First-principles data

1. α-cristobalite SiO2(101) with 4.9 single silanols per nm², band of the Si-O stretch of OH bonded to Si (mixed with the motion of the slab's own bonds; 3 modes per cell) at the reacting site after the step O-HfCl3* + HCOOH → O-HfCl2(O2CH)* + HCl (earlier: HfCl4 binds at O-H and loses Cl as HCl), 1.6 nm² cell: rev-vdW-DF2 (remark: not checked against measurements; the product may have lower forms) IR intensity per cell with the field normal to the surface 76 km/mol